First-principles data

We ran PET-OMat-S (machine-learned potential) on Ta2Ir in I4/mmm and found that its cell volume per atom is 17.0 A^3/atom. We ran DFT (PBEsol) on La2Cu2Cd in Immm and found that its E_form is -0.21 eV per atom.